Computed values

GeBiSbTe4 (space group R3m) / PBEsol / hole mass (harmonic mean over directions): 0.063 m_e